Calculated properties

When the (100) surface of Na₃Tl₂Br₅ (space group C2/m, No. 12) (12.6 Å thick film) is calculated with mBEEF, the theoretical direct band gap is 3.768 eV.